{"compound": "α-cristobalite SiO2(101) slab with 4.9 single Si–OH groups per square nanometer of surface", "system": "reaction O-Si(SiCl3)Cl2* + iPrOH → O-Si(SiCl3)Cl(OiPr)* + HCl (co-reactant's ligand exchange; following O-H* + Si2Cl6 → O-Si(SiCl3)Cl2* + HCl; the grafted Si is bonded to one O of the surface; SiCl3 = trichlorosilyl), lateral cell size 1.63 nm²", "method": "transition-state theory on HSE06-D3(BJ)//r2SCAN+rVV10", "remark": "r2SCAN+rVV10 missed its lab check on barriers; a higher saddle may lie on the way", "base-10 logarithm of the forward reaction rate (s⁻¹ per vacant site) for the gaseous reactant at 1 Torr and 100 °C": 1.1, "base-10 logarithm of the forward reaction rate (s⁻¹ per vacant site) for the gaseous reactant at 1 Torr and 200 °C": 0.7, "base-10 logarithm of the forward reaction rate (s⁻¹ per vacant site) for the gaseous reactant at 1 Torr and 300 °C": 0.4, "base-10 logarithm of the forward reaction rate (s⁻¹ per vacant site) for the gaseous reactant at 1 Torr and 400 °C": 0.2, "log10 k for the surface reaction of the adsorbed reactant (k in s⁻¹, 100 °C)": 2.9, "log10 k for the surface reaction of the adsorbed reactant (k in s⁻¹, 200 °C)": 4.7}
{"compound": "fluorinated alpha-Al2O3(0001), 10.2 F/nm²", "system": "ligand transfer F* + SiBr4 → Br* + SiFBr3, which hands Br to a top Al atom (originally bonded to 2 O and 2 F), A = 1.37 nm² per surface cell", "method": "transition-state theory on RPBE//r2SCAN+rVV10", "remark": "r2SCAN+rVV10 missed its lab check on barriers; the starting site has a lower form", "log10 of the rate per vacant site in s⁻¹ for barrier crossing from the gas phase, 1 Torr and 150 °C": -16.7, "log10 of the rate per vacant site in s⁻¹ for barrier crossing from the gas phase, 1 Torr and 250 °C": -13.5, "log10 of the rate per vacant site in s⁻¹ for barrier crossing from the gas phase, 1 Torr and 350 °C": -11.3}
{"compound": "H-covered Ge(100)-(2×1) at 1 ML (one H per dimer atom)", "system": "reaction Ge-H* + Si2Cl6 → Ge-Si(SiCl3)Cl2* + HCl (ligand exchange on a hydrogen-ended surface; SiCl3 = trichlorosilyl), lateral cell area of 1.28 nm²", "method": "transition-state theory on ωB97M-V//r2SCAN+rVV10", "remark": "not checked against measurements", "log₁₀ of the rate of crossing the barrier from the gas, per free site, in s⁻¹, at p = 1 Torr and T = 100 °C": -16.5, "log₁₀ of the rate of crossing the barrier from the gas, per free site, in s⁻¹, at p = 1 Torr and T = 200 °C": -12.8, "log₁₀ of the rate of crossing the barrier from the gas, per free site, in s⁻¹, at p = 1 Torr and T = 300 °C": -10.4, "log₁₀ of the rate of crossing the barrier from the gas, per free site, in s⁻¹, at p = 1 Torr and T = 400 °C": -8.6, "log10 k (s⁻¹) for barrier crossing from the adsorbed state, 100 °C": -12.0, "log10 k (s⁻¹) for barrier crossing from the adsorbed state, 200 °C": -6.6}
{"compound": "Si(100)-(2×1), with one I on each dimer atom", "system": "etch step (*Si)2(*SiI)SiI + HCl(g) → (*Si)2SiICl + *SiHI (HCl breaking the Si-Si dimer bond), 1.18 nm² cell", "method": "transition-state theory on RPBE//r2SCAN+rVV10", "remark": "r2SCAN+rVV10 missed its lab check on barriers; includes the strain of a crowded layer", "base-10 logarithm of the reaction rate in s⁻¹ per unoccupied site, starting from the gaseous reactant at 1 Torr and 25 °C": -51.1, "base-10 logarithm of the reaction rate in s⁻¹ per unoccupied site, starting from the gaseous reactant at 1 Torr and 250 °C": -28.1, "base-10 logarithm of the reaction rate in s⁻¹ per unoccupied site, starting from the gaseous reactant at 1 Torr and 600 °C": -15.7}